Task: estimate the ωB97X-D3(BJ) result for an intermediate of the gas-phase ligand exchange Ti(CH3)Cl3 + BH3 → TiH(CH3)Cl2 + BH2Cl (singlet, with both the old and the new bonds).
Answer: entropy at 298 K and 1 bar relative to the separated reactants -152.4 J/(mol K), Ti-B distance (additional bond between the two reactants) 2.25 Å, Ti-B Mayer bond order (additional bond between the two reactants) 0.43, Ti-H distance (additional bond between the two reactants) 2.01 Å, Ti-H Mayer bond order (additional bond between the two reactants) 0.24 and total Hirshfeld charge on the first reactant's atoms 0.10 e

Task: estimate the ωB97X-D3(BJ) result for the reactant complex of the gas-phase abstraction Nb((CH3)3CN)(N(CH3)2)3 + H → Nb((CH3)3CN)(CH3NCH2)(N(CH3)2)2 + H2 (doublet).
Answer: entropy at 298 K and 1 bar relative to the separated reactants -91.8 J/(mol K), Nb-H distance (additional bond between the two reactants) 1.87 Å, Nb-H Mayer bond order (additional bond between the two reactants) 0.76, N-H distance (additional bond between the two reactants) 2.05 Å, N-H Mayer bond order (additional bond between the two reactants) 0.13 and total Hirshfeld charge on the first reactant's atoms 0.14 e

Q: What does ωB97X-D3(BJ) give for the reactant complex of the gas-phase reaction Ru(tmm)(CO)2 + Si(OH)3(Si(OH)3) → Ru(Si(OH)3)2(tmm)(CO)2 (singlet; second reactant: a molecular model of an oxygen vacancy, which is an Si-Si bond; surface modeled: silica; tmm: trimethylenemethane)?
A: The entropy at 298 K and 1 bar relative to the separated reactants is -199.1 J/(mol K), the Ru-O distance (additional bond between the two reactants) is 2.25 Å, the Ru-O Mayer bond order (additional bond between the two reactants) is 0.25 and the total Hirshfeld charge on the first reactant's atoms is -0.04 e.

Q: What does ωB97X-D3(BJ) give for the reactant complex of the gas-phase abstraction MoH2Cp2 + CH3 → MoHCp2 + CH4 (doublet)?
A: The entropy at 298 K and 1 bar relative to the separated reactants is -91.7 J/(mol K), the total Hirshfeld charge on the first reactant's atoms is 0.01 e and the net spin population on the first reactant's atoms is 0.01.